Simulation summary

| Compound | Space group | System | Method | Remark | ¹⁴N isotropic hyperfine coupling constant [MHz] | ¹⁴N dipolar HFCC A<sub>dip</sub> (A∥ = A<sub>iso</sub> + 2A_dip) [MHz] |
|---|---|---|---|---|---|---|
| wurtzite aluminum nitride | P6<sub>3</sub>mc | aluminum-site chromium, charge -1, spin 2, about C3v symmetry, nucleus: N with 3 Al at 1.86 Å and 1 Cr at 2.03 Å, 2.03 Å from the atom with the most spin | r2SCAN on HSE06 geometries | in a test radical the isotropic part was over 25% off the all-electron value | -1.45 | -0.54 |